Calculated properties

## KOs(PO4)2 (R-3)
r²SCAN results
heat of formation: -2.00 eV/atom